zinc-blende Si0.5Ge0.5
functional: PBE
V/N: 21.9 Å^3/atom

Ga2AlAs3 [No. 44], (100) slab, 4.0 Å thick
functional: PBE+D3(BJ)
calculated smallest direct gap: 1.916 eV

AlH3 [Pnnm], (010) surface, 7.3 Å film
functional: PBEsol
remark: doubtful: the cells may differ in a second way, such as a distortion that only some of them made, so their differences needn't come from the stated change
surface formation energy: 0.26 J/m²

In3GaSe2S2 [No. 156], Ga-site Pb, 1-in-4 doping, with -3% equibiaxial strain parallel to (0001)
functional: LAK
remark: doubtful: it includes the strain energy of another functional's geometry
substitution energy: 1.91 eV